[HSE06] rhombohedral aluminum monosulfide (No. 166): calculated E_g^dir = 3.27 eV
[HSE06] YGeAsO6 (P312): calculated E_g^dir = 6.38 eV, crystallographic density D_x = 5.48 g/cc, energy relative to competing phases = 38 meV atom⁻¹